elementary step SiH2I2* → SiH2I* + I* on the Cl-precovered (8.9 per nm²) Si-terminated IrSi(011) surface, axes b < a < c, cell cross-section 1.57 nm^2 by optB88-vdW//rev-vdW-DF2 (remark: not checked against measurements; it may split as it lands) -> reaction energy at infinite separation of the adsorbed species -0.93 eV
reaction Al(acac)I* → Al(acac)* + I* on Al-terminated NiAl(100), acac: acetylacetonate by optB88-vdW//rev-vdW-DF2 (remark: this method puts whole depositions too far uphill) -> reaction energy at infinite separation of the adsorbed species 0.35 eV
elementary step SiCl2SiCl3* + * → SiCl3* + SiCl2* on Si-terminated Mo5Si3(110) by RPBE//rev-vdW-DF2 (remark: not checked against measurements) -> reaction energy at infinite separation of the adsorbed species -0.84 eV
Si52N56H16 supercell representing Si-rich amorphous SiN:H with 13 at% H, reaction Si-Si + H2 → Si-H + H-Si of one molecule with one Si-Si bond, average of 3 typical bonds by PBE0-D3(BJ) on r2SCAN+rVV10 geometries (remark: the same calculation in r2SCAN+rVV10 missed its lab check on reaction energies; the glass is a bond-switching model) -> reaction energy relative to the gas-phase molecule and the pristine glass (negative = exothermic) 0.02 eV
reaction CH3CH2I* → C2H5* + I* on Ru(0001) precovered with 1.3 hfac per nm², 1.59 nm² cell, hfac: hexafluoroacetylacetonate by r2SCAN+rVV10//rev-vdW-DF2 (remark: not checked against measurements) -> reaction energy at infinite separation of the adsorbed species -1.73 eV
AlI dissociation (AlI* → Al* + I*) on CoAl(110), Al/Co terminated, at an O precoverage of 6.6 per nm², cell cross-section 0.91 nm^2 by optB88-vdW//rev-vdW-DF2 (remark: this method puts whole depositions too far uphill) -> reaction energy at infinite separation of the adsorbed species 0.40 eV
reaction AlCl4* → AlCl3* + Cl* on Al-terminated D023-ZrAl3(110) by r2SCAN+rVV10//rev-vdW-DF2 (remark: this method puts whole depositions too far uphill) -> reaction energy at infinite separation of the adsorbed species -0.46 eV
hydroxylated β-Ga2O3(010), with 5.8 terminal OH and 5.8 bridging OH per nm², reaction O-GaEt2* + O3 → O-GaEt(OOOEt)* (oxidant's insertion; following O-H* + GaEt3 → O-GaEt2* + C2H6; the grafted Ga is bonded to one O and one OH of the surface), 1.37 nm² cell by rev-vdW-DF2//r2SCAN+rVV10 (remark: not checked against measurements) -> reaction energy relative to the separated reactants -3.42 eV
reaction Zr(N(CH3)2)3(Cp)* + H* → Zr(N(CH3)2)2(Cp)* + HN(CH3)2* on Si-terminated ZrSi2(021) (axes c < a < b) by RPBE//rev-vdW-DF2 (remark: this method puts whole depositions too far uphill) -> reaction energy at infinite separation of the adsorbed species -0.19 eV
reaction H2* → 2 H* on Ni-terminated δ-Ni2Si(100) (axes b < a < c) precovered with 13.4 Si per nm², cell cross-section 1.05 nm^2 by rev-vdW-DF2 (remark: not checked against measurements; the surface itself rearranges) -> reaction energy at infinite separation of the adsorbed species -1.25 eV
Ir(CH2CHCH2)* + H* -> Ir* + CH3CHCH2* on iridium(100) by RPBE//rev-vdW-DF2 (remark: this method puts whole depositions too far uphill) -> reaction energy at infinite separation of the adsorbed species 0.41 eV
amorphous Zr2Al2O7, reaction Zr-O + HBr → Zr-Br + H-O of one molecule with one Zr-O bond, at one 2.17 Å bond picked as typical, with the attacked Zr bonded to 8 O, and the leaving O to 1 Al and 2 Zr at angles of 97° and 112° to the bond by r2SCAN+rVV10 (remark: this method missed its lab check on reaction energies; a learned potential made the glass; other bonds change too; the search is unsure in glasses with a metal; the molecule splits at another bond first; the attacked bond doesn't fully break) -> reaction energy relative to the gas-phase molecule and the pristine glass (negative = exothermic) 2.38 eV